First-principles data

Compound & Symmetry & Case & experiment & Functional & Remark & Result \\
\hline
CrTi$_2$N$_3$ & Immm & - & - & optB86b-vdW & - & mean density of states in a window of roughly ±0.2 eV centred on E$_F$ 0.373 states/eV per atom; spin polarization near the Fermi level -21.93 %; highest spin moment of any atom 2.044 Bohr magnetons \\
Rh$_3$Ge & Pm$\bar{3}$m & - & - & revTPSS & - & mean density of states in a window of roughly ±0.2 eV centred on E$_F$ 1.201 states/eV per atom; mean Fermi velocity ⟨v$_F$⟩ 2.379 10⁵ m/s \\
CdGePAs & R3m & -1% [0001] uniaxial strain & - & r2SCAN & - & mean density of states in a window of roughly ±0.2 eV centred on E$_F$ 0.310 states/eV per atom \\
NiCuSrAs$_2$ & I$\bar{4}$m2 & +2.25% biaxial strain parallel to (110), zero out-of-plane strain & - & PBEsol & - & mean density of states in a window of roughly ±0.2 eV centred on E$_F$ 0.432 states/eV per atom; elastic strain energy 8.278 meV atom⁻¹; average in-plane stress (σ$_{xx}$ + σ$_{yy}$)/2 (tensile > 0) 3.245 GPa \\
TaBiBa$_2$O$_6$ & P4/mmm & - & - & PBEsol & - & mean density of states in a window of roughly ±0.2 eV centred on E$_F$ 0.104 states/eV per atom \\
BaVO2S & Pmm2 & +2.25% uniaxial strain along [010], other dimensions held & - & PBEsol & - & mean density of states in a window of roughly ±0.2 eV centred on E$_F$ 0.445 states/eV per atom; spin polarization near the Fermi level 78.58 %; highest spin moment of any atom 0.732 Bohr magnetons \\
Nb$_2$CN & P4/mmm & (001) biaxial strain, ε = +1% & - & optB88-vdW & - & mean density of states in a window of roughly ±0.2 eV centred on E$_F$ 0.451 states/eV per atom; mean Fermi velocity ⟨v$_F$⟩ 7.794 10⁵ m/s \\
ordered IrNiSi$_{0.5}$Ge$_{1.5}$ & Pm & pressure: 4 GPa & - & AM05 & doubtful: the k-mesh, or the interpolation on it, may be too coarse & mean density of states in a window of roughly ±0.2 eV centred on E$_F$ 0.330 states/eV per atom \\
ordered NiGe$_{0.5}$Si$_{0.5}$ & P2$_1$/m & +2% strain along [010], no Poisson relaxation & - & PBE & - & mean density of states in a window of roughly ±0.2 eV centred on E$_F$ 0.315 states/eV per atom; elastic strain energy 3.169 meV atom⁻¹; applied uniaxial stress (σ > 0 for tension) 3.793 GPa \\
ordered W$_{0.75}$Mo$_{0.25}$ & P2/m & +1.5% strain along [100], no Poisson relaxation & - & LDA & - & mean density of states in a window of roughly ±0.2 eV centred on E$_F$ 0.498 states/eV per atom; applied uniaxial stress (σ > 0 for tension) 7.301 GPa \\
CdLa$_2$Ge & Amm2 & - & - & RPBE & - & mean density of states in a window of roughly ±0.2 eV centred on E$_F$ 1.183 states/eV per atom; mean Fermi velocity ⟨v$_F$⟩ 1.904 10⁵ m/s \\
NiCo$_3$Si$_4$ & R3 & (0001) biaxial strain, ε = +3% & - & r2SCAN & - & mean density of states in a window of roughly ±0.2 eV centred on E$_F$ 0.393 states/eV per atom \\
Cr2PBi & P-6m2 & - & - & LDA & - & mean density of states in a window of roughly ±0.2 eV centred on E$_F$ 0.514 states/eV per atom; mean Fermi velocity ⟨v$_F$⟩ 3.737 10⁵ m/s; spin polarization near the Fermi level 1.22 %; highest spin moment of any atom 3.181 Bohr magnetons \\
Nb$_4$CN$_3$ & Cmmm & shear strain of +1.5% between the [001] and [100] directions & - & r2SCAN & - & mean density of states in a window of roughly ±0.2 eV centred on E$_F$ 0.373 states/eV per atom; elastic strain energy 1.663 meV atom⁻¹; shear stress 3.332 GPa \\
hcp copper & P6$_3$/mmc & (0001) biaxial strain, ε = -1.6% & - & PBE & - & mean density of states in a window of roughly ±0.2 eV centred on E$_F$ 0.336 states/eV per atom; mean Fermi velocity ⟨v$_F$⟩ 9.916 10⁵ m/s; elastic strain energy 5.796 meV atom⁻¹; average in-plane stress (σ$_{xx}$ + σ$_{yy}$)/2 (tensile > 0) -4.779 GPa \\
GaGeSbTe4 & I-4m2 & on the lattice of ScGeSbTe4 & - & PBEsol & - & mean density of states in a window of roughly ±0.2 eV centred on E$_F$ 0.511 states/eV per atom \\
ReMo$_2$S$_3$Se$_3$ & - & 2D sheet, in-plane strain: -1.5%, biaxial & - & PBEsol & doubtful: the average over energy may be far from the value at the Fermi level itself, and can even change the other way & mean density of states in a window of roughly ±0.2 eV centred on E$_F$ 0.693 states/eV per atom \\
NiCoGeSi & Pmmm & pressure: 9 GPa & - & PBE & - & mean density of states in a window of roughly ±0.2 eV centred on E$_F$ 0.552 states/eV per atom; mean Fermi velocity ⟨v$_F$⟩ 4.720 10⁵ m/s \\
Heusler GaMnCo$_2$ & - & - & ordered moment 3 μB (L21, for Mn) & TPSS & - & mean density of states in a window of roughly ±0.2 eV centred on E$_F$ 0.535 states/eV per atom; mean Fermi velocity ⟨v$_F$⟩ 2.144 10⁵ m/s; spin polarization near the Fermi level 71.62 %; highest spin moment of any atom 2.654 Bohr magnetons \\
TaZrPb$_2$O$_6$ & P4/mmm & - & - & PBEsol & - & mean density of states in a window of roughly ±0.2 eV centred on E$_F$ 0.378 states/eV per atom \\
Mo$_3$TaN$_4$ & R$\bar{3}$m & pressure: 6 GPa & - & PBEsol & - & mean density of states in a window of roughly ±0.2 eV centred on E$_F$ 0.645 states/eV per atom \\
AuFeNdSi$_3$ & P$\bar{6}$m2 & - & - & PBE & doubtful: the average over energy may be far from the value at the Fermi level itself, and can even change the other way & mean density of states in a window of roughly ±0.2 eV centred on E$_F$ 1.347 states/eV per atom \\
NiPdPtFe & Pmmm & - & - & PBE & - & mean density of states in a window of roughly ±0.2 eV centred on E$_F$ 0.876 states/eV per atom; mean Fermi velocity ⟨v$_F$⟩ 3.083 10⁵ m/s; spin polarization near the Fermi level -56.41 %; highest spin moment of any atom 3.185 Bohr magnetons \\
Pt3In3BC & Amm2 & - & - & LDA & doubtful & mean density of states in a window of roughly ±0.2 eV centred on E$_F$ 0.346 states/eV per atom \\